Simulation summary

According to LAK on r2SCAN geometries, a Ga atom (bonded to 4 O at 1.84 to 1.86 Å) in low-density amorphous structure of InGaZnO4 at 4.75 grams per cubic centimetre (melt-quench model no. 1, without defects) (remark: such values missed their lab check; a learned potential made the glass) has a ⁷¹Ga C_Q of 17.0 MHz. According to LAK on r2SCAN geometries, a Ga atom (bonded to 5 O; 2.89 Å from the defect) at an O vacancy holding two H (charge +2; as one H on metal and a hydroxyl; the missing O was bonded to 3 Ga; nearest metals Ga at 1.8 Å, Ga at 1.8 Å, Ga at 2.6 Å, Ga at 3.1 Å and Ga at 3.5 Å) in Ga2O3 (amorphous) (remark: such values missed their lab check; a learned potential made the glass) has a ⁷¹Ga C_Q of 17.9 MHz. According to HSE06 on r2SCAN geometries, a Ga atom (bonded to 5 O at 1.81 to 2.02 Å) in a-InGaZnO (In:Ga:Zn = 3:1:1) (melt-quench model no. 1, without defects) (remark: such values missed their lab check; a learned potential made the glass) has a ⁷¹Ga C_Q of 13.4 MHz. According to HSE06 on r2SCAN geometries, a Ga atom (bonded to 5 O; 2.38 Å from the defect) at an O vacancy (charge 0; the missing O was bonded to 2 In and 1 Ga; nearest metals In at 1.7 Å, In at 2.3 Å, Ga at 2.4 Å, Ga at 3.1 Å and Zn at 3.5 Å) in a-InGaZnO (In:Ga:Zn = 3:1:2) (remark: such values missed their lab check; a learned potential made the glass; it may ionize in a larger cell) has a ⁷¹Ga C_Q of 20.9 MHz. According to r2SCAN meta-GGA, a Ga atom (with a share of the trapped electrons; neighbours O at 1.82, 1.88 and 1.91 Å; nearest metal Ga at 2.63 Å; 1.57 Å from the defect) at an O vacancy (charge 0; the missing O was bonded to 1 In and 2 Ga; nearest metals Ga at 1.6 Å, Ga at 1.7 Å, In at 2.0 Å, Ga at 3.0 Å and Ga at 3.3 Å) in amorphous In-Ga-Zn oxide (In:Ga:Zn = 1:4:1) (remark: such values missed their lab check; a learned potential made the glass; the sign means little, as η is near 1) has a ⁷¹Ga C_Q of 15.4 MHz and a η (EFG) of 1. According to LAK on r2SCAN geometries, a Ga atom (neighbours O at 1.89, 1.90, 2.02 and 2.02 Å; H at 1.68 Å; nearest metal Zn at 2.72 Å; 1.68 Å from the defect) at interstitial H (charge -1; as H on metal; nearest metals Ga at 1.7 Å, Zn at 2.0 Å, Zn at 2.4 Å, Zn at 2.8 Å and Zn at 3.2 Å) in amorphous In-Ga-Zn oxide (In:Ga:Zn = 2:1:3) (remark: such values missed their lab check; a learned potential made the glass; usually not the lowest form at this charge) has a ⁷¹Ga C_Q of 26.4 MHz and a η (EFG) of 0.37.